{"compound": "CaLu2O4", "space_group": "Pnma", "method": "r2SCAN meta-GGA", "strongest Raman line [cm-1]": 59, "strongest Raman line percent of area": 17, "strongest Raman line efficiency [×10⁻⁹ per cm per sr]": 30, "total Raman efficiency [×10⁻⁹ per cm per sr]": 180, "mean electronic permittivity": 4.00}
{"compound": "orthorhombic Cu2MgS2Se2Si", "space_group": "#42", "method": "r2SCAN meta-GGA", "strongest Raman line [cm-1]": 282, "strongest Raman line percent of area": 29, "strongest Raman line efficiency [×10⁻⁹ per cm per sr]": 1600, "total Raman efficiency [×10⁻⁹ per cm per sr]": 5300, "mean electronic permittivity": 6.59}
{"compound": "orthorhombic Cu3Se2TaTe2", "space_group": "#35", "method": "r2SCAN+rVV10 and r2SCAN", "strongest Raman line [cm-1]": 204, "strongest Raman line percent of area": 50, "strongest Raman line efficiency [×10⁻⁹ per cm per sr]": 4800, "total Raman efficiency [×10⁻⁹ per cm per sr]": 9600, "mean electronic permittivity": 7.83}
{"compound": "monoclinic strontium uranium oxide Sr3UO6", "space_group": "#14", "method": "r2SCAN meta-GGA", "strongest Raman line [cm-1]": 710, "strongest Raman line percent of area": 36, "strongest Raman line efficiency [×10⁻⁹ per cm per sr]": 180, "total Raman efficiency [×10⁻⁹ per cm per sr]": 490, "mean electronic permittivity": 3.74}
{"compound": "Ba2GeTe2F2", "space_group": "P-4m2", "method": "r2SCAN+rVV10 and r2SCAN", "strongest Raman line [cm-1]": 92, "strongest Raman line percent of area": 54, "strongest Raman line efficiency [×10⁻⁹ per cm per sr]": 6100, "total Raman efficiency [×10⁻⁹ per cm per sr]": 11000, "mean electronic permittivity": 6.47}
{"compound": "monoclinic O2Si", "space_group": "#14", "method": "r2SCAN meta-GGA", "strongest Raman line [cm-1]": 194, "strongest Raman line percent of area": 32, "strongest Raman line efficiency [×10⁻⁹ per cm per sr]": 22, "total Raman efficiency [×10⁻⁹ per cm per sr]": 69, "mean electronic permittivity": 2.21, "lab value": "O2Si (phase not stated): electronic permittivity = 2.37"}
{"compound": "monoclinic Zr(H2PO4)(PO4)·2H2O", "space_group": "#4", "method": "r2SCAN+rVV10 and r2SCAN", "strongest Raman line [cm-1]": 3384, "strongest Raman line percent of area": 10, "strongest Raman line efficiency [×10⁻⁹ per cm per sr]": 32, "total Raman efficiency [×10⁻⁹ per cm per sr]": 330, "mean electronic permittivity": 2.50}
{"compound": "cubic beryllium telluride BeTe", "space_group": "#216", "method": "r2SCAN meta-GGA", "strongest Raman line [cm-1]": 456, "strongest Raman line percent of area": 100, "strongest Raman line efficiency [×10⁻⁹ per cm per sr]": 730, "total Raman efficiency [×10⁻⁹ per cm per sr]": 730, "mean electronic permittivity": 6.88, "lab value": "electronic permittivity = 7 (zinc blende, 298 K, infrared reflection)"}
{"compound": "triclinic BaGa2GeSe6", "space_group": "#1", "method": "r2SCAN+rVV10 and r2SCAN", "strongest Raman line [cm-1]": 187, "strongest Raman line percent of area": 31, "strongest Raman line efficiency [×10⁻⁹ per cm per sr]": 3600, "total Raman efficiency [×10⁻⁹ per cm per sr]": 12000, "mean electronic permittivity": 6.61}
{"compound": "β-Ba2O4Ti", "method": "r2SCAN meta-GGA", "strongest Raman line [cm-1]": 759, "strongest Raman line percent of area": 25, "strongest Raman line efficiency [×10⁻⁹ per cm per sr]": 120, "total Raman efficiency [×10⁻⁹ per cm per sr]": 490, "mean electronic permittivity": 3.64}
{"compound": "ScGa3N4", "space_group": "Cm", "method": "r2SCAN meta-GGA", "strongest Raman line [cm-1]": 597, "strongest Raman line percent of area": 16, "strongest Raman line efficiency [×10⁻⁹ per cm per sr]": 61, "total Raman efficiency [×10⁻⁹ per cm per sr]": 380, "mean electronic permittivity": 5.77}
{"compound": "tetragonal silver gallium aluminum telluride Ag2GaAlTe4", "space_group": "#82", "method": "r2SCAN+rVV10 and r2SCAN", "strongest Raman line [cm-1]": 130, "strongest Raman line percent of area": 58, "strongest Raman line efficiency [×10⁻⁹ per cm per sr]": 7000, "total Raman efficiency [×10⁻⁹ per cm per sr]": 12000, "mean electronic permittivity": 8.66}
{"compound": "antipolar orthorhombic HfO2", "method": "r2SCAN meta-GGA", "strongest Raman line [cm-1]": 363, "strongest Raman line percent of area": 22, "strongest Raman line efficiency [×10⁻⁹ per cm per sr]": 110, "total Raman efficiency [×10⁻⁹ per cm per sr]": 510, "mean electronic permittivity": 4.73, "lab value": "HfO2 (phase not stated): electronic permittivity = 4 (from refractive index squared)"}
{"compound": "HgBeTe2", "space_group": "Cm", "method": "r2SCAN+rVV10 and r2SCAN", "strongest Raman line [cm-1]": 64, "strongest Raman line percent of area": 22, "strongest Raman line efficiency [×10⁻⁹ per cm per sr]": 3200, "total Raman efficiency [×10⁻⁹ per cm per sr]": 14000, "mean electronic permittivity": 9.54}
{"compound": "half-Heusler CoSnTa", "method": "r2SCAN meta-GGA", "strongest Raman line [cm-1]": 184, "strongest Raman line percent of area": 82, "strongest Raman line efficiency [×10⁻⁹ per cm per sr]": 9200, "total Raman efficiency [×10⁻⁹ per cm per sr]": 11000, "mean electronic permittivity": 19.38}
{"compound": "orthorhombic La2O4SiTe", "space_group": "#57", "method": "r2SCAN meta-GGA", "strongest Raman line [cm-1]": 117, "strongest Raman line percent of area": 19, "strongest Raman line efficiency [×10⁻⁹ per cm per sr]": 220, "total Raman efficiency [×10⁻⁹ per cm per sr]": 1100, "mean electronic permittivity": 5.53}
{"compound": "Heusler MnPd2Sn", "method": "r2SCAN meta-GGA", "strongest Raman line [cm-1]": 103}
{"compound": "tetragonal indium tin telluride In2SnTe4", "space_group": "#82", "method": "r2SCAN+rVV10 and r2SCAN", "strongest Raman line [cm-1]": 104, "strongest Raman line percent of area": 55, "strongest Raman line efficiency [×10⁻⁹ per cm per sr]": 110000, "total Raman efficiency [×10⁻⁹ per cm per sr]": 200000, "mean electronic permittivity": 13.87}
{"compound": "orthorhombic barium strontium palladium oxide BaSrPdO3", "space_group": "#44", "method": "r2SCAN meta-GGA", "strongest Raman line [cm-1]": 319, "strongest Raman line percent of area": 40, "strongest Raman line efficiency [×10⁻⁹ per cm per sr]": 1800, "total Raman efficiency [×10⁻⁹ per cm per sr]": 4500, "mean electronic permittivity": 5.39}
{"compound": "orthorhombic strontium calcium zinc phosphide SrCaZnP2", "space_group": "#36", "method": "r2SCAN meta-GGA", "strongest Raman line [cm-1]": 124, "strongest Raman line percent of area": 22, "strongest Raman line efficiency [×10⁻⁹ per cm per sr]": 470, "total Raman efficiency [×10⁻⁹ per cm per sr]": 2200, "mean electronic permittivity": 8.28}
{"compound": "hexagonal LiO4PSr", "space_group": "#169", "method": "r2SCAN meta-GGA", "strongest Raman line [cm-1]": 940, "strongest Raman line percent of area": 42, "strongest Raman line efficiency [×10⁻⁹ per cm per sr]": 44, "total Raman efficiency [×10⁻⁹ per cm per sr]": 110, "mean electronic permittivity": 2.62}
{"compound": "rhombohedral Ge3La4S12", "space_group": "#161", "method": "r2SCAN meta-GGA", "strongest Raman line [cm-1]": 367, "strongest Raman line percent of area": 13, "strongest Raman line efficiency [×10⁻⁹ per cm per sr]": 630, "total Raman efficiency [×10⁻⁹ per cm per sr]": 4800, "mean electronic permittivity": 6.42}
{"compound": "tetragonal AsCa4NSe", "space_group": "#107", "method": "r2SCAN meta-GGA", "strongest Raman line [cm-1]": 371, "strongest Raman line percent of area": 42, "strongest Raman line efficiency [×10⁻⁹ per cm per sr]": 500, "total Raman efficiency [×10⁻⁹ per cm per sr]": 1200, "mean electronic permittivity": 6.47}
{"compound": "monoclinic indium aluminum nitride InAl2N3", "space_group": "#9", "method": "r2SCAN meta-GGA", "strongest Raman line [cm-1]": 574, "strongest Raman line percent of area": 23, "strongest Raman line efficiency [×10⁻⁹ per cm per sr]": 120, "total Raman efficiency [×10⁻⁹ per cm per sr]": 520, "mean electronic permittivity": 5.11}